First-principles data

compound & space group & functional & result \\
\hline
monoclinic BaBiO3 & C2/m & DFT (r2SCAN) & r²SCAN energy gap without spin-orbit interaction 0.29 eV \\
Eu₄Ir & I4₁/amd & DFT (r2SCAN) & G 14.5 GPa; Young's modulus E 36.8 GPa; negative ratio of transverse to axial strain 0.26; mass per unit volume 7.67 g cm⁻³; bulk modulus −V(∂P/∂V) 25.3 GPa; elastic anisotropy (universal index) 0.32 \\